Simulation summary

Formula; Space group; Case; Theory; Remark; Result
uncovered (111) face of rhodium; -; band of the Mo-Cl stretch of Cl bonded to Mo (one mode per cell) at the reacting site after the step MoO2Cl2 → MoO2Cl* + Cl*, 1.0 nm² cell; rev-vdW-DF2; "such values missed their lab check in r2SCAN+rVV10; the product may have lower forms"; harmonic wavenumber 403 cm-1
(0001)-oriented β-Si3N4 with 6.0 NH2 and 6.0 NH surface species per nm²; -; "band of the antisymmetric N-H stretch of weakly hydrogen-bonded NH2 bonded to Hf and Si (the lower in wavenumber of 2 such; one mode per cell) at the reacting site after the step N-HfCl2(NH2)* + NH3 → N-HfCl(NH2)2* + HCl (earlier: HfCl4 binds at N-H and loses Cl as HCl, then NH3 replaces the grafted group's Cl with NH2, releasing HCl), 1.5 nm² cell"; rev-vdW-DF2; "such values missed their lab check in r2SCAN+rVV10; the product may have lower forms"; harmonic wavenumber 3411 cm-1
hydroxylated (-111) face of monoclinic-phase HfO2 with singly coordinated OH at 2.3 nm⁻² and bridging OH at 2.3 nm⁻²; -; "band of the bend of OH bonded to two Hf (the 3rd highest in wavenumber of 4 such; one mode per cell) at the reacting site after the step O-H* + Si(nPr)Cl3 → O-Si(nPr)Cl2* + HCl, 1.3 nm² cell"; r2SCAN+rVV10; "such values missed their lab check in r2SCAN+rVV10; the product may have lower forms"; "harmonic wavenumber 812 cm-1; harmonic wavenumber with D in place of H 592 cm-1"
rock-salt MgO; -; boron-vacancy pair (B_Mg–Va_O), charge +2, Cs symmetry, local vibrational mode: the 2nd highest of 4; PBEsol at r2SCAN's lattice; its lab check passed, but had no case like this; harmonic wavenumber 1122 cm-1
diamond-cubic Ge; #227; substitutional beryllium, at the measured lattice, charge -2, Td symmetry, local vibrational mode: the only one, 3-fold degenerate; DFT-PBEsol; -; harmonic wavenumber (64-site cell, one k-point) 550 cm-1
rutile SnO2; P42/mnm; Al on Sn's site next to N on O's site, charge +4, C1 symmetry, local vibrational mode: the highest of 6 found about its light atoms; RPBE at r2SCAN's lattice; "its lab check passed, but had no case like this; the defect has a further local mode, which wasn't calculated"; harmonic wavenumber 1228 cm-1
4H-SiC; -; carbon-scandium pair (C_Si–Sc_Si), 4H polytype, charge -1, C1 symmetry, local vibrational mode: the highest of 5, mostly of atoms other than the defect's C, in a phonon gap; DFT (r2SCAN); its lab check passed, but had no case like this; "harmonic wavenumber 714 cm-1; harmonic wavenumber (96-site cell, one k-point) 713 cm-1; harmonic wavenumber (¹³C in place of ¹²C at the defect's C) 713 cm-1; harmonic wavenumber (¹³C in place of ¹²C at a C 1.65 Å from the defect's C) 700 cm-1"
ZB GaAs; -; oxygen-tin pair (O_As–Sn_Ga), charge 0, C3v symmetry, local vibrational mode: the only one, 2-fold degenerate; DFT (r2SCAN); -; "harmonic wavenumber 408 cm-1; harmonic wavenumber (64-site cell, one k-point) 410 cm-1; harmonic wavenumber (¹⁸O in place of ¹⁶O at the defect's O) 387 cm-1"
GaN(10-10), with one NH2 on each top Ga and one H on each top N; -; "band of the rock of CH3 bonded to Si (mixed with the antisymmetric Si-C stretch of CH3 bonded to Si; the 2nd highest in wavenumber of 3 such; 2 modes per cell) at the reacting site after the step N-H* + SiMe3(NMe2) → N-SiMe3* + HNMe2, 1.0 nm² cell"; rev-vdW-DF2; the product may have lower forms; harmonic wavenumber (intensity-weighted mean) 739 cm-1
α-cristobalite SiO2(101) with a single-silanol density of 4.9 nm⁻²; -; "band of the Si-O stretch of OH bonded to Si (mixed with the motion of the slab's own bonds; the lower in wavenumber of 2 such; one mode per cell) at the reacting site before the step O-HfCl3* + H2O → O-HfCl2(OH)* + HCl (earlier: HfCl4 binds at O-H and loses Cl as HCl), 1.6 nm² cell"; DFT-PBEsol; such values missed their lab check in r2SCAN+rVV10; harmonic wavenumber 909 cm-1
H–Si(100)(2×1) with one Si–H bond per dimer atom; -; "band of the O-C stretch of CH3 bonded to O (mixed with the C-C stretch of CH2 bonded to C and Si; 3 modes per cell) at the reacting site after the step Si-H* + Si(nPr)(OMe)3 → Si-Si(nPr)(OMe)2* + MeOH, 1.2 nm² cell"; rev-vdW-DF2; the product may have lower forms; harmonic wavenumber (intensity-weighted mean) 1057 cm-1
uncovered (111) face of iridium; -; "band of the antisymmetric Mo-F stretch of F bonded to Mo (the higher in wavenumber of 2 such; one mode per cell) at the reacting site after the step MoF6 → MoF5* + F*, 1.0 nm² cell"; rev-vdW-DF2; "such values missed their lab check in r2SCAN+rVV10; the product may have lower forms"; harmonic wavenumber 687 cm-1
HfSiO4; I41/amd; P on Si's site next to Y on Hf's site, charge 0, C2v symmetry, local vibrational mode: the only one; RPBE at r2SCAN's lattice; "its lab check passed, but had no case like this; may lie within the host's longitudinal optical band"; harmonic wavenumber 1126 cm-1
zinc-blende ZnSe; #216; hydrogen interstitial, charge -1, C2v symmetry, local vibrational mode: the 2nd highest of 3; HSE06 at r2SCAN's lattice; the structure may be metastable in r2SCAN; harmonic wavenumber (64-site cell, one k-point) 1064 cm-1
amorphous InGaZnO4 with 6.9 OH/nm²; -; "band of the Si-O stretch of O bonded to Ga and Si (mixed with the Ga-O stretch of O bonded to Ga and Si; one mode per cell) at the reacting site after the step O-H* + SiH3(NiPr2) → O-SiH3* + HNiPr2, 1.2 nm² cell"; DFT-PBEsol; "such values missed their lab check in r2SCAN+rVV10; one small patch, and a learned potential made the glass; the product may have lower forms"; harmonic wavenumber 981 cm-1
uncovered (110) face of molybdenum; -; band of the symmetric N-C stretch of CH3 bonded to N (one mode per cell) at the reacting site before the step NMe2* + H* → HNMe2 (earlier: HNMe2 dissociates at a bond to H), 1.1 nm² cell; DFT-PBEsol; such values missed their lab check in r2SCAN+rVV10; harmonic wavenumber 915 cm-1
bare Ru(0001); -; "band of the skeletal bend at W bonded to five F and three Ru (mixed with the Ru-F stretch of F bonded to Ru and W; the lower in wavenumber of 2 such; one mode per cell) at the reacting site after the step WF6 → WF5* + F*, 1.0 nm² cell"; r2SCAN+rVV10; "such values missed their lab check in r2SCAN+rVV10; the product may have lower forms"; harmonic wavenumber 323 cm-1
wurtzite ZnO; P63mc; Al on Zn's site next to Sn on Zn's site, charge +1, Cs symmetry, local vibrational mode: the 2nd highest of 7; PBEsol at r2SCAN's lattice; "its lab check passed, but had no case like this; the structure may be metastable in r2SCAN"; harmonic wavenumber 694 cm-1
B3 AlAs; -; hydrogen-hydrogen pair (H_i–H_i), charge 0, nearly D2d symmetry, local vibrational mode: the 3rd highest of 3, mainly a rattling of the whole H2 molecule; HSE06 at r2SCAN's lattice; -; harmonic wavenumber (64-site cell, one k-point) 553 cm-1
zinc-blende InP; #216; beryllium-phosphorus pair (Be_In–P_In), charge -1, Cs symmetry, local vibrational mode: the 2nd highest of 13 found about its light atoms; PBEsol at r2SCAN's lattice; "further local modes may be missing; the cell may be too small"; harmonic wavenumber (64-site cell, one k-point) 473 cm-1
cubic GaP; -; nitrogen-hydrogen pair (N_P–H_i), charge -1, C2v symmetry, local vibrational mode: the highest of 6, an asymmetric Ga-H-Ga stretch; DFT (r2SCAN); the cell may be too small; "harmonic wavenumber 1329 cm-1; harmonic wavenumber (64-site cell, one k-point) 1337 cm-1; harmonic wavenumber (D in place of the defect's H) 944 cm-1"
wurtzite AlN; #186; yttrium-nitrogen pair (Y_Al–N_i), charge +3, C1 symmetry, local vibrational mode: the highest of 2, mainly a stretch of N-N; RPBE at r2SCAN's lattice; the structure may be metastable in r2SCAN; harmonic wavenumber 1474 cm-1